First-principles data

Crystal & Space group & System & Theory & Remark & Result \\
\hline
amorphous SiO2 surface bearing 4.1 OH groups per nm² & - & methoxo(methyl)bis(methylcyclopentadienyl)hafnium adsorbed, 1.45 nm² cell & ωB97M-V//r2SCAN+rVV10 & not checked against measurements; one patch of a glass that a learned potential made; the reference surface relaxed to a lower form; the slab has a lower form & adsorption energy of the intact molecule, negative when bound -1.61 eV \\
formation of [Zr(C2H3O2)(OH)3(H2O)2] and H2O from [Zr(OH)4(H2O)2] and C2H4O2 in aqueous solution & - & ligand, in any protonation state: acetate & r2SCAN-D4/SMD//B3LYP-D4 with no outer waters & not checked against measurements, and ωB97M-V/SMD's mean absolute error on binding constants is 8.1 log units & decadic logarithm of Keq at 25 °C 5.4 \\
tin-alloyed rutile TiO2 containing 1 Sn in place of Ti per 16 formula units & - & stress-free, space group Fmmm, the ideal rutile cell's axes a ≤ b, single domain at 0 K and fixed strain & LDA & the same calculation in r2SCAN+rVV10 missed its lab check; functionals disagree on whether it's polar; undoped rutile TiO2 comes out much too soft & large-signal εr (E ∥ c, ±1 MV/cm) 249; induced dipole moment per unit volume along c in a 1 MV/cm field 21.97 μC/cm2; volumetric capacitive energy density at 1 MV cm⁻¹ along c 9.38 J/cm³ \\
AlN(0001) with 0.75 ML OH and 0.25 ML H2O on the top-layer Al atoms & - & band of the O-H stretch of hydrogen-bonded OH bonded to Al (one mode per cell), 1.0 nm² cell & PBEsol & the slab has an unscreened polarization field & average length of the stretching bonds 0.985 Å \\
gaseous Zn(OiPr)2⁺ & - & doublet, cation of: diisopropoxozinc & ωB97X-D3(BJ) & - & Hirshfeld atomic charge of Zn 0.71 e; least positive Hirshfeld charge on one isopropoxo ligand -0.14 e; most positive Hirshfeld charge on one isopropoxo ligand 0.44 e; spin population (Hirshfeld) of the zinc atom 0.02; lowest Hirshfeld spin population on one isopropoxo ligand 0.02; highest Hirshfeld spin population on one isopropoxo ligand 0.96 \\
amorphous sp²-BN & - & one Xe atom, at one cell's lowest site, centred 3.22 Å from the nearest atom of the undisturbed glass, closest contact Xe to B 3.23 Å, at rest & r2SCAN+rVV10 & the glass is a bond-switching model & net atomic charge on Xe (Bader) 0.03 e; max. atomic displ. (host atoms) 0.06 Å; strain energy stored in the glass 0.01 eV \\
indium vacancy with 2 incorporated hydrogen atoms near the interface of amorphous HfO2 on amorphous In3GaZn2O8 & - & 3.2 Å into the amorphous In3GaZn2O8 from interface 1 & r2SCAN & one site in one model; shallow levels aren't counted & stable charge state across the a-In3GaZn2O8 band gap -1 e \\
the reaction CHOH* → HCO* + H* on Mo(110) & - & - & rev-vdW-DF2 & - & O–H distance in the transition state, breaking bond 1.26 Å; ν‡ (magnitude of the imaginary frequency, fixed slab) 1440 cm^-1; net QTAIM charge on the adsorbate in the transition state -0.99 e; ZPE correction to Ea,fwd -0.20 eV \\
silicon & - & Br(Si), charge +1, no free-carrier scattering, 1e20 defects/cm³ & r2SCAN + T-matrix and Boltzmann transport & this method missed its lab check on dopants that give free carriers; rough, as its electronic state depends on the k-points & average inverse relaxation time for phonon-defect scattering at 1 THz (force-constant change ΔK only) 0.39 ns⁻¹; average inverse relaxation time for phonon-defect scattering at 1.5 THz (force-constant change ΔK only) 2.1 ns⁻¹; average inverse relaxation time for phonon-defect scattering at 2 THz (force-constant change ΔK only) 7.7 ns⁻¹; average inverse relaxation time for phonon-defect scattering at 3 THz (force-constant change ΔK only) 140 ns⁻¹; average inverse relaxation time for phonon-defect scattering at 4 THz (force-constant change ΔK only) 180 ns⁻¹; average inverse relaxation time for phonon-defect scattering at 6 THz (force-constant change ΔK only) 110 ns⁻¹ \\
interstitial O2 molecule in amorphous In-Ga-Zn oxide (In:Ga:Zn = 5:1:6) & - & at a site beside a void where it rests at charge 0 as a triplet O2 molecule, with O bonded to no metal, and O bonded to no metal, Fermi level at the conduction band minimum, against O2 gas & HSE06 & a learned potential made the glass; not checked against measurements, and a related check on crystals missed; without dispersion; one site in one model; includes a lasting rearrangement of the glass & defect formation energy, q = -2 0.18 eV \\
cubic nickel monoaluminide(430) slab & Pm-3m & unreconstructed, vicinal to (110), lowest-energy edge termination in PBEsol at midway chemical potentials, whose least coordinated atom is Al with 8 neighbours, with 0.5 more Al atoms per period than the crystal and its terraces would have & LDA on rescaled PBEsol geometries & not checked against measurements & surface energy γ (chemical potentials midway between the pure elements' limits) 2.0 J/m² \\
zinc-blende GaAs & F-43m & P on Ga's site, in its lowest form at each charge & HSE06 & - & diagonal component of the isotropic elastic dipole tensor, P11 = P22 = P33 (charge state +1, EF at VBM, positive for lattice expansion) 1.2 eV \\